O vacancy near the interface of amorphous SiO2 on rutile SnO2(101), 1.9 Å into the rutile SnO2 from interface 1, total charge 0, reaction: the O vacancy + H2 → 2 H on its cations; HISS (remark: one path at one site in one model; the H2 is bound to the site; not checked against measurements); energy of the initial state relative to the neutral site alone and H2 in the gas 1.34 eV; energy of the transition state relative to the neutral site alone and H2 in the gas 1.47 eV; energy of the final state relative to the neutral site alone and H2 in the gas -0.25 eV
missing O atom near the interface of amorphous HfO2 with amorphous Al2O3, 0.1 Å into the amorphous Al2O3 from interface 1, total charge 0, reaction: the O vacancy + H2 → 2 H on its cations; HISS (remark: one path at one site in one model; the vacancy has moved by the start; not checked against measurements); energy of the initial state relative to the neutral site alone and H2 in the gas -0.28 eV
regular aluminum–oxygen bond near the interface of amorphous Al2O3 on β-Ga2O3(-201), 1.1 Å into the amorphous Al2O3 from interface 2, total charge 0, reaction: Al-O + H2 → Al-H + H-O; DFT-HSE06 (remark: one path at one site in one model; not checked against measurements); energy of the initial state relative to the neutral site alone and H2 in the gas 0.46 eV; energy of the transition state relative to the neutral site alone and H2 in the gas 1.59 eV; energy of the final state relative to the neutral site alone and H2 in the gas 1.52 eV
near-interface oxygen vacancy in the a-Al2O3/ZnO(11-20) stack, 5.5 Å into the ZnO from interface 1, total charge 0, reaction: the O vacancy + H2 → 2 H on its cations; r2SCAN+rVV10 (remark: one path at one site in one model; not checked against measurements); energy of the initial state relative to the neutral site alone and H2 in the gas 1.63 eV; energy of the transition state relative to the neutral site alone and H2 in the gas 2.08 eV; energy of the final state relative to the neutral site alone and H2 in the gas 0.59 eV
oxygen vacancy close to the Ge(001)–GeO2 interface in structural model 2, 1.5 Å into the Ge from interface 1, total charge 0, reaction: Ge-Ge + H2 → Ge-H + H-Ge; DFT-r2SCAN (remark: one path at one site in one model; not checked against measurements); energy of the initial state relative to the neutral site alone and H2 in the gas 0.02 eV; energy of the transition state relative to the neutral site alone and H2 in the gas 2.49 eV
normal Si–O bond near the SiO2/SiC interface on the polar faces of the 4H polytype, in interface model 4, 1.4 Å into the amorphous SiO2 from interface 1, the Si face, (0001), of 4H-SiC against SiO2, total charge 0, reaction: Si-O + H2 → Si-H + H-O; DFT-HSE06 (remark: one path at one site in one model; not checked against measurements); energy of the initial state relative to the neutral site alone and H2 in the gas 0.05 eV; energy of the transition state relative to the neutral site alone and H2 in the gas 2.37 eV; energy of the final state relative to the neutral site alone and H2 in the gas 1.43 eV
a regular Hf-O bond near the interface of orthorhombic Hf0.5Zr0.5O2(100) on amorphous Al2O3, 0.0 Å into the amorphous Al2O3 from interface 1, total charge 0, reaction: among the atoms of Hf-O + H2, a step that breaks Hf-O and H-H and forms Zr-H, Al-H and O-H; HISS (remark: one path at one site in one model; not checked against measurements); energy of the initial state relative to the neutral site alone and H2 in the gas 0.31 eV; energy of the final state relative to the neutral site alone and H2 in the gas 0.87 eV